Simulation summary

With harmonic transition-state theory on r²SCAN+rVV10//rev-vdW-DF2, we obtain for the reaction Ru(hfac)2* + O* → Ru(hfac)* + CF3C(O)2CHC(CF3)O* on Ru(0001) (hfac: hexafluoroacetylacetonate) (remark: the same calculation in rev-vdW-DF2 missed its lab check on barriers; close to its periodic image, so may depend on the cell's size; only an estimate, as no saddle converged) a common logarithm of the rate constant of the forward reaction in s⁻¹ per site, at 200 °C and unit coverages of -22.8, a common logarithm of the rate constant of the forward reaction in s⁻¹ per site, at 300 °C and unit coverages of -16.3, a common logarithm of the rate constant of the forward reaction in s⁻¹ per site, at 400 °C and unit coverages of -11.7 and a log₁₀(k_−1/s⁻¹), reverse step, per site with θ = 1 for each reacting adsorbate, T = 300 °C of -1.7.

Calculations on the reaction MoO2Cl2* → MoO2Cl* + Cl* on Mo(110) precovered with 3.6 CH3 per nm² (1.12 nm² cell) with harmonic transition-state theory on RPBE//rev-vdW-DF2 (remark: may be too fast, as any rise to the separated fragments isn't counted) yield a log10(kf/s⁻¹) at 200 °C of 7.7, a log10(kf/s⁻¹) at 300 °C of 8.5, a log10(kf/s⁻¹) at 400 °C of 9.1 and a log10 γ (reaction probability per gas-phase collision with the surface, no blocking by the layer, 300 °C) of 0.0.

With harmonic transition-state theory on RPBE//rev-vdW-DF2, we obtain for the reaction Cu(hfac)(cod)* + H* → Cu(cod)* + Hhfac* on Al-terminated θ-CuAl2(001) (Hhfac: hexafluoroacetylacetone (enol), cod: 1,5-cyclooctadiene, hfac: hexafluoroacetylacetonate) (remark: a bond is so stretched that an adsorbate may be little more than its pieces; the barrier may be far too high, as the path may not begin at the reactant's lowest pose; only an estimate, as no saddle converged) a common logarithm of the rate constant of the forward reaction in s⁻¹ per site, at 200 °C and unit coverages of 1.8, a common logarithm of the rate constant of the forward reaction in s⁻¹ per site, at 300 °C and unit coverages of 3.6 and a common logarithm of the rate constant of the forward reaction in s⁻¹ per site, at 400 °C and unit coverages of 4.9.

With harmonic transition-state theory on r²SCAN+rVV10//rev-vdW-DF2, we obtain for the reaction W(CH3)4* → W(CH3)3* + CH3* on W(110) (remark: the same calculation in rev-vdW-DF2 missed its lab check on barriers) a log10(kf/s⁻¹) at 200 °C of 12.7, a log10(kf/s⁻¹) at 300 °C of 12.7, a log10(kf/s⁻¹) at 400 °C of 12.8 and a log₁₀(k_−1/s⁻¹), reverse step, per site with θ = 1 for each reacting adsorbate, T = 300 °C of 5.8.

Calculations on the reaction NH3* + Cl* → NH2* + HCl* on Rh(111) precovered with 4.0 Cl per nm² (1.01 nm² cell) with harmonic transition-state theory on optB88-vdW//rev-vdW-DF2 (remark: the same calculation in rev-vdW-DF2 missed its lab check on clean surfaces' barriers; only an estimate, as no saddle converged) yield a common logarithm of the rate constant of the forward reaction in s⁻¹ per site, at 200 °C and unit coverages of -3.4, a common logarithm of the rate constant of the forward reaction in s⁻¹ per site, at 300 °C and unit coverages of -0.6 and a common logarithm of the rate constant of the forward reaction in s⁻¹ per site, at 400 °C and unit coverages of 1.4.

Calculations on the reaction MoO(OH)* + H* → MoO* + H2O* on Mo/Si-terminated tetragonal MoSi2(110) with harmonic transition-state theory on r²SCAN+rVV10//rev-vdW-DF2 (remark: the same calculation in rev-vdW-DF2 missed its lab check on barriers; the saddle is only one stage's, and another may be higher; DFT didn't follow the whole path) yield a common logarithm of the rate constant of the forward reaction in s⁻¹ per site, at 200 °C and unit coverages of -8.8, a common logarithm of the rate constant of the forward reaction in s⁻¹ per site, at 300 °C and unit coverages of -5.0, a common logarithm of the rate constant of the forward reaction in s⁻¹ per site, at 400 °C and unit coverages of -2.2 and a log₁₀(k_−1/s⁻¹), reverse step, per site with θ = 1 for each reacting adsorbate, T = 300 °C of 9.8.

With harmonic transition-state theory on r²SCAN+rVV10//rev-vdW-DF2, we obtain for N2H4* → NH2NH* + H* on Ir(111) already carrying 13.6 × 10¹⁴ F adatoms/cm² (1.03 nm² cell) (remark: the same calculation in rev-vdW-DF2 missed its lab check on clean surfaces' barriers) a log10(kf/s⁻¹) at 200 °C of -11.3, a log10(kf/s⁻¹) at 300 °C of -7.0, a log10(kf/s⁻¹) at 400 °C of -3.9 and a log₁₀(k_−1/s⁻¹), reverse step, per site with θ = 1 for each reacting adsorbate, T = 300 °C of 2.6.

Calculations on the reaction Mo(cyclo[CCHCHCHCH])(Cp)* → Mo(Cp)* + cyclo[CCHCHCHCH]* on Si-terminated Mo3Si(110) with harmonic transition-state theory on optB88-vdW//rev-vdW-DF2 (remark: the same calculation in rev-vdW-DF2 missed its lab check on barriers) yield a log10(kf/s⁻¹) at 200 °C of 3.6, a log10(kf/s⁻¹) at 300 °C of 5.3, a log10(kf/s⁻¹) at 400 °C of 6.4 and a log₁₀(k_−1/s⁻¹), reverse step, per site with θ = 1 for each reacting adsorbate, T = 300 °C of 2.4.

Calculations on the dissociation of adsorbed CH3CH2C(O)CCHCHCH into adsorbed CH3CH2C(O)CCHCHC and H on Co(0001) with harmonic transition-state theory on r²SCAN+rVV10//rev-vdW-DF2 (remark: the same calculation in rev-vdW-DF2 missed its lab check on barriers; its magnetic state may differ from rev-vdW-DF2's) yield a log10(kf/s⁻¹) at 200 °C of 8.0, a log10(kf/s⁻¹) at 300 °C of 9.0, a log10(kf/s⁻¹) at 400 °C of 9.7 and a log₁₀(k_−1/s⁻¹), reverse step, per site with θ = 1 for each reacting adsorbate, T = 300 °C of 8.0.